According to CCSD(T)//ωB97X-D3(BJ), the electron-attachment-induced fragmentation of an isolated (CuF)2 cluster into CuF⁻ and CuF (remark: not checked against measurements) has a thermochemical threshold energy at 0 K of 0.75 eV.
At the PBEsol ΔSCF on r2SCAN+rVV10 geometries level, a Sn atom (in C6H18N3Sn; bonded to 3 N, and to Co and 2 Si of the surface) of reacted Sn(NMe2)4 (split into C6H18N3Sn (on Co and Si) and C2H6N (on Si)) on bare CoSi2(111), ending in a Si-Co-Si trilayer (coverage 0.91 per nm²) (remark: not checked against measurements; other products may be lower) shows a core-level Sn 3d5/2 binding-energy shift (relative to Sn bonded to 4 N in gaseous Sn(NMe2)4, after adding the adsorbate-free surface's work function) of -0.22 eV.
At the r2SCAN-D4/SMD//B3LYP-D4 level, the aqueous cleavage of the Ge-O bond of GeF3-OGe(OH)3 (a cluster model of GeO2) by H3PO4 (3 further explicit waters, etchant at 1 mol/L, an alternative to the lowest path found, associative path) (remark: this method missed its lab check; rough, as a constrained structure stands in for a saddle) shows a Gibbs energy barrier at 25 °C (largest rise from the reactants or any minimum reached first) of 47.6 kJ/mol.
According to rev-vdW-DF2, the elementary step AlHF* → AlH* + F* at the Al/Ir-terminated (110) surface of IrAl has a Al-F distance in the transition state (breaking bond) of 2.49 Å, a magnitude of the transition state's imaginary frequency (rigid slab) of 144 cm-1, a net Bader charge on the adsorbate in the transition state of 0.32 e and a zero-point correction to the forward barrier of -0.03 eV.
At the HSE06 on r2SCAN+rVV10 geometries level, a free-standing (110) film of 9 cation layers cut from rock salt (Fm-3m) ZnO (bare) (remark: not checked against measurements; the k-mesh can miss a band edge) shows an electron affinity (from the bulk band edge, mean of both faces) of 3.40 eV.
According to detailed balance with unit sticking on rev-vdW-DF2, the cyclo[CH₂CH₂CH₂CH₂CHCH] ring on Si-terminated WSi₂(112) (tetragonal phase) (remark: this method missed its lab check on binding energies) has a log10 of the desorption rate constant in s⁻¹ (200 °C) of 4.3, a log10 of the desorption rate constant in s⁻¹ (300 °C) of 6.7 and a log10 of the desorption rate constant in s⁻¹ (400 °C) of 8.3.
At the HSE06 on r2SCAN geometries level, an H atom (of a hydroxyl; nearest O at 1.008 and 1.58 Å; its O has Ga at 1.87 Å (which has 4 O), Ga at 2.11 Å (6 O), Ga at 2.22 Å (5 O)) at an O vacancy holding two H (charge +2; as one H on metal and a hydroxyl; the missing O was bonded to 1 In and 2 Ga; nearest metals Ga at 1.6 Å, Ga at 2.0 Å, In at 2.6 Å, Ga at 3.2 Å and Ga at 3.3 Å) in In-Ga-Zn oxide (amorphous, 1:4:1 metal atomic ratio) (remark: such values missed their lab check, which had only other elements; a learned potential made the glass) shows a quadrupole coupling C_Q of ²H of 0.173 MHz and a field-gradient asymmetry η of 0.08.
At the DFT (PBEsol) level, bcc Ba (remark: the structure isn't fully relaxed) shows a lattice constant a of 4.881 Å. As measured, it has a = 5.025 Å (293 K).
At the HSE06 on r2SCAN geometries level, an H atom (neighbours Zn at 1.56 Å (which has 3 O); nearest O at 2.53 and 2.73 Å) at an O vacancy holding two H (charge 0; as two H on metals; the missing O was bonded to 2 Ga and 2 Zn; nearest metals Ga at 1.9 Å, Zn at 2.3 Å, Zn at 2.7 Å, Zn at 3.0 Å and Ga at 3.0 Å) in amorphous Ga-Zn oxide (Ga:Zn = 1:1) (remark: such values missed their lab check, which had only other elements; a learned potential made the glass) shows a quadrupole coupling C_Q of ²H of 0.070 MHz and a field-gradient asymmetry η of 0.03.
According to r2SCAN ΔSCF on r2SCAN+rVV10 geometries, a surface Hf atom (bonded to 6 O, and to F of the adsorbate; 1.1 Å below the adsorbate-free surface's top heavy atom) beside intact adsorbed CF4 on bare monoclinic-phase HfO₂ (1̄11) substrate (coverage = 0.76/nm2) (remark: its lab check passed, but had no case like this; less sure for a transition metal in a compound) has a core-level Hf 4f7/2 binding-energy shift (relative to the substrate's own line) of 0.29 eV, an initial-state part of the Hf 4f7/2 shift (relative to the substrate's own line) of 0.20 eV and a final-state (screening) part of the Hf 4f7/2 shift (relative to the substrate's own line) of 0.09 eV.
According to HSE06 on r2SCAN geometries, an O atom (neighbours Zn at 1.94 Å (which has 4 O), Zn at 1.94 Å (4 O), Zn at 1.99 Å (4 O), In at 2.35 Å (6 O); 2.37 Å from the defect) with the most spin in its sphere at interstitial H (charge 0; as H on metal; nearest metals Zn at 1.8 Å, Zn at 2.0 Å, In at 2.2 Å, Zn at 3.1 Å and Zn at 3.1 Å) in amorphous ternary oxide containing indium and zinc in a mole ratio of 1 to 2 (remark: a learned potential made the glass; the structure isn't a minimum in HSE06; this form is never the stable one in HSE06) has a net s spin on the atom (in its PAW sphere) of 0.005 electrons and a net p spin on the atom (in its PAW sphere) of 0.199 electrons.
According to transition-state theory on HSE06-D3(BJ)//r2SCAN+rVV10, the reaction Te (adatom) + As (top layer) → Te (top layer) + As (adatom) (an adatom's exchange into the top layer) on clean (110) surface of InAs (lateral cell area of 1.57 nm²) (remark: not checked against measurements; a lower path may exist) has a log10 of the rate constant of crossing the barrier in s⁻¹ (400 °C) of 3.5, a log10 of the rate constant of crossing the barrier in s⁻¹ (550 °C) of 5.1 and a log10 of the rate constant of crossing the barrier in s⁻¹ (700 °C) of 6.2.
According to r2SCAN meta-GGA, an O atom (bonded to 1 In and 2 Ga; 2.86 Å from the defect) at an O vacancy holding two H (charge +2; as one H on metal and a hydroxyl; the missing O was bonded to 1 In, 1 Ga and 1 Zn; nearest metals Ga at 1.6 Å, Zn at 2.0 Å, Zn at 3.0 Å, In at 3.0 Å and In at 3.6 Å) in reduced-density amorphous InGaZnO₄ (ρ = 5.24 g cm⁻³) (remark: such values missed their lab check; a learned potential made the glass) has a quadrupole coupling C_Q of ¹⁷O of 5.33 MHz and a field-gradient asymmetry η of 0.57.
According to r2SCAN on HSE06 geometries, interstitial Zr in diamond cubic Si in Fd-3m (charge 0, spin 1, about C3v symmetry, nucleus: Si with 4 Si at 2.31 to 2.47 Å and 1 Zr at 2.53 Å, 2.53 Å from the atom with the most spin, mean of 3 alike) (remark: the ground state is unsure; not fully relaxed; the isotropic part lacks core polarization) has an isotropic ²⁹Si hyperfine coupling a of -4.40 MHz and an axial ²⁹Si hyperfine coupling b (A∥ = a + 2b) of -1.29 MHz.
According to scalar-relativistic PBE0, an isolated pair of neutral Li and Ta atoms (lowest electronic state found, spin-unrestricted) (remark: unlike r2SCAN's) has a net number of unpaired spins (0.4 Å apart) of 0.00 and a net number of unpaired spins (1.6 Å apart) of 0.00.
At the r2SCAN meta-GGA level, an H atom (of a hydroxyl; nearest O at 0.994 and 1.78 Å; its O has Zn at 1.94 Å (which has 3 O), Zn at 2.01 Å (4 O), Zn at 2.15 Å (4 O)) at interstitial H (charge +1; as a hydroxyl; nearest metals Zn at 2.4 Å, Zn at 2.5 Å, Zn at 2.5 Å, Zn at 2.6 Å and Ga at 2.8 Å) in In-Ga-Zn oxide (amorphous, 1:3:6 metal atomic ratio) (remark: such values missed their lab check, which had only other elements; a learned potential made the glass) shows a quadrupole coupling C_Q of ²H of 0.210 MHz and a field-gradient asymmetry η of 0.04.
At the DFT (PBEsol) level, randomly placed Ni vacancies in NiSi2 in Fm-3m (5.8 per 100 lattice sites, or 17% of the Ni sites) shows a typical distance from Ni to the nearest Ni of 3.73 Å, a typical distance from Ni to the nearest Si of 2.31 Å and a typical distance from Si to the nearest Si of 2.56 Å.
According to LAK on r2SCAN geometries, a Zn atom (bonded to 4 O; 2.41 Å from the defect) at interstitial H (charge -1; as H on metal; nearest metals Zn at 1.6 Å, Zn at 1.7 Å, Zn at 2.4 Å, Zn at 2.6 Å and Zn at 3.1 Å) in amorphous ternary oxide containing indium and zinc in a mole ratio of 1 to 5 (remark: such values missed their lab check; a learned potential made the glass; usually not the lowest form at this charge) has a quadrupole coupling C_Q of ⁶⁷Zn of 33.3 MHz.
At the ωB97M-V//ωB97X-D3(BJ) level, the Ru(CO)₄⁻ + PH₃⁺ ion-pair channel of gas-phase Ru(CO)₄(PH₃) under electron impact (remark: not checked against measurements) shows a thermochemical threshold energy at 0 K of 9.35 eV.
At the r2SCAN + T-matrix and Boltzmann transport level, a vacant O lattice site in bixbyite In₂O₃ (q = +2, defect density 1×10²⁰ cm⁻³, without phonon-carrier scattering) (remark: this method missed its lab check on dopants that give free carriers; the defect's scattering is probably a little low; the change in the bonds probably reaches beyond the atoms calculated; a lower structure may have been missed; this charge state may not be the stable one) shows a reduction of the lattice thermal conductivity at 300 K of 14 % and an added thermal resistivity at 300 K of 12 m K/kW.
According to r2SCAN+rVV10//rev-vdW-DF2, MoBr₂ adsorbed on the Si-terminated Mo₅Si₃(110) surface (remark: the same calculation in rev-vdW-DF2 missed its lab check) has a formation energy (against Mo(s), HBr(g) and H2(g)) of -3.24 eV.
According to r2SCAN meta-GGA, Ag at the Σ5 symmetric tilt grain boundary on the (210) plane with [001] tilt axis in fcc Ir (substitutional at the most compressed Ir site, one solute per 0.83 nm²) (remark: this method missed its lab check) has a segregation energy from a substitutional site in bulk Ir (negative if bound) of -0.17 eV.
At the LC-ωPBE-D3(BJ)/SMD//B3LYP-D4 level, the aqueous cleavage of the Si-Si bond of SiH(SiH3)2-SiH3 (a cluster model of silicon) by water (3 further explicit waters, in pure water, an alternative to the lowest path found, direct path with no adduct) (remark: this method missed its lab check) shows a Gibbs energy barrier at 25 °C (largest rise from the reactants or any minimum reached first) of 153.4 kJ/mol.
At the r2SCAN meta-GGA level, an O atom (bonded to 1 In, 1 Ga and 1 Zn; 3.62 Å from the defect) at interstitial H (charge +1; as a hydroxyl; nearest metals Zn at 2.3 Å, Zn at 2.4 Å, Zn at 2.5 Å, Zn at 2.6 Å and In at 2.7 Å) in In-Ga-Zn oxide (amorphous, 1:1:4 metal atomic ratio) (remark: not checked against measurements; a learned potential made the glass; without the cell's charged background, about 0.2 eV higher per unit of positive charge; with the core hole its sign may differ) shows an initial-state O 1s binding-energy shift (relative to its element's mean in the defect-free film) of 0.02 eV and an initial-state O 1s binding-energy shift (relative to the same atom without the defect) of 0.21 eV.